Computed values

Compound & Symmetry & System & Method & Remark & Result \\
\hline
Ni2HfGa & Fm-3m & - & PBEsol + Boltzmann transport with electron-phonon scattering & the same calculation in r2SCAN missed its lab check on Hall coefficients for a constant mean free path & weak-field ordinary Hall coefficient at 295 K -0.724 ×10⁻¹⁰ m³/C; phonon-limited Hall mobility μ$_H$ at 295 K 1.1 cm2/V·s \\
monoclinic lanthanum ruthenium silicide (LaRuSi$_2$) & P2$_1$/m & r2SCAN-optimized geometry with lattice parameters b < a < c & r²SCAN + Boltzmann transport with a constant relaxation time & this method missed its lab check on Hall coefficients for a constant mean free path; a component's sign depends on the scattering that is assumed & orientationally averaged weak-field ordinary Hall coefficient at 295 K 1.59 ×10⁻¹⁰ m³/C \\
fluorite-type PtAl2 & Fm-3m & r2SCAN structure & r²SCAN + Boltzmann transport with a constant relaxation time & this method missed its lab check on Hall coefficients for a constant mean free path & weak-field ordinary Hall coefficient at 295 K 1.03 ×10⁻¹⁰ m³/C \\
orthorhombic zirconium copper germanide (Zr$_2$CuGe$_4$) & Cmcm & geometry optimized at the r²SCAN level, axis convention c < a < b & PBEsol + Boltzmann transport with a constant mean free path & the same calculation in r2SCAN missed its lab check; so anisotropic that a polycrystal's value can lie far from the mean & low-field Hall coefficient R$_0$ for H ∥ a at T = 295 K 11.0 ×10⁻¹⁰ m³/C; ordinary R$_H$ (B ∥ b, B → 0, 295 K) 2.81 ×10⁻¹⁰ m³/C; R$_H$ (ordinary, B → 0, B ∥ c, T = 295 K, negative if electron-like) 12.0 ×10⁻¹⁰ m³/C; orientationally averaged weak-field ordinary Hall coefficient at 295 K 8.61 ×10⁻¹⁰ m³/C \\
hexagonal intermetallic YHg$_3$ & P6$_3$/mmc & structure optimized with r2SCAN & r²SCAN + Boltzmann transport with a constant relaxation time & this method missed its lab check on Hall coefficients for a constant mean free path; the mean Hall coefficient's sign depends on the scattering that is assumed & low-field Hall coefficient R$_0$ for H ∥ a at T = 295 K -1.56 ×10⁻¹⁰ m³/C; R$_H$ (ordinary, B → 0, B ∥ c, T = 295 K, negative if electron-like) -0.141 ×10⁻¹⁰ m³/C; orientationally averaged weak-field ordinary Hall coefficient at 295 K -1.09 ×10⁻¹⁰ m³/C \\
hexagonal intermetallic LuPdSn & P$\bar{6}$2m & structure optimized with r2SCAN & LAK + Boltzmann transport with a constant relaxation time & the same calculation in r2SCAN missed its lab check on Hall coefficients for a constant mean free path; so anisotropic that a polycrystal's value can lie far from the mean & low-field Hall coefficient R$_0$ for H ∥ a at T = 295 K 1.81 ×10⁻¹⁰ m³/C; R$_H$ (ordinary, B → 0, B ∥ c, T = 295 K, negative if electron-like) 31.7 ×10⁻¹⁰ m³/C; orientationally averaged weak-field ordinary Hall coefficient at 295 K 11.8 ×10⁻¹⁰ m³/C \\
hexagonal intermetallic ScBe$_5$ & P6/mmm & structure optimized with r2SCAN & PBEsol + Boltzmann transport with a constant relaxation time & the same calculation in r2SCAN missed its lab check on Hall coefficients for a constant mean free path & low-field Hall coefficient R$_0$ for H ∥ a at T = 295 K 1.99 ×10⁻¹⁰ m³/C; R$_H$ (ordinary, B → 0, B ∥ c, T = 295 K, negative if electron-like) 0.995 ×10⁻¹⁰ m³/C; orientationally averaged weak-field ordinary Hall coefficient at 295 K 1.66 ×10⁻¹⁰ m³/C \\
BaPtSb & P-6m2 & r2SCAN structure & HSE06 + Boltzmann transport with a constant relaxation time & the same calculation in r2SCAN missed its lab check on Hall coefficients for a constant mean free path; without dispersion, so weakly bound layers or chains may lie too far apart; so anisotropic that a polycrystal's value can lie far from the mean & low-field Hall coefficient R$_0$ for H ∥ a at T = 295 K 3.62 ×10⁻¹⁰ m³/C; R$_H$ (ordinary, B → 0, B ∥ c, T = 295 K, negative if electron-like) 6.47 ×10⁻¹⁰ m³/C; orientationally averaged weak-field ordinary Hall coefficient at 295 K 4.57 ×10⁻¹⁰ m³/C \\